{"formula": "H-capped 4H-SiC(11-20)", "case": "neutral O atom on C's site, computational cell spanning 1.07 nm^2", "xc": "r²SCAN+rVV10", "remark": "the dopant has lost some of that site's bonds; charges from the smooth valence density", "Bader charge of the O atom (in the third atomic layer) [e]": -1.67, "Bader charge of the O atom (in the fifth atomic layer) [e]": -1.67}